Simulation summary

DFT (LDA) run on marcasite FeTe2 (space group Pnnm), (010) surface, 18.8 Å film (remark: doubtful: it includes the strain energy of another functional's geometry) finished: surface energy = 1.17 J/m2
DFT (LDA) run on intermetallic MoPt (space group #51), (0 0 1) face, 4.9 Å film finished: surface energy = 2.51 J/m2
MACE-MPA-0 (machine-learned potential) run on MgNi2Sn (space group Fm-3m), (110) surface, 4.4 Å film finished: surface energy = 0.93 J/m2
DFT (LDA) run on CoAgSb2 (space group P-3m1), (10-10) surface, 3.5 Å film finished: surface energy = 0.95 J/m2
PET-OMAD-S (machine-learned potential) run on B1 LaSe, (0 0 1) face, 18.3 Å film finished: surface energy = 0.46 J/m2
MACE-MPA-0+D3(BJ) (machine-learned potential) run on rutile TiO₂ (space group #136), (1 0 0) face, 9.3 Å film finished: surface energy = 1.02 J/m2 [measured: TiO2 (rutile, P42/mnm): mean surface energy = 2.2 J/m² (surface enthalpy)]
PBE+D3(BJ) run on In₃Ga₂As₄Sb (space group #44), (1 0 0) face, 6.4 Å film (remark: doubtful: it includes the strain energy of another functional's geometry) finished: surface energy = 0.68 J/m2
DFT-PBEsol run on gallium aluminum antimonide (Ga₂AlSb₃) (space group #44), (1 0 0) face, 4.3 Å film finished: surface energy = 0.50 J/m2
DFT-PBEsol run on AlBN2 (space group P3m1), (11-20) surface, 5.7 Å film finished: surface energy = 0.86 J/m2
DFT-PBE run on delafossite PdCoO₂ (space group #166), (112̄0) face, 5.7 Å film finished: surface energy = 1.47 J/m2
DFT-PBEsol run on TaNiSi (space group F-43m), (110) surface, 4.0 Å film finished: surface energy = 2.33 J/m2
DFT-r2SCAN run on hafnium molybdenum silicide (HfMoSi) (space group #62), (1 0 0) face, 10.4 Å film (remark: doubtful: it includes the strain energy of another functional's geometry) finished: surface energy = 3.14 J/m2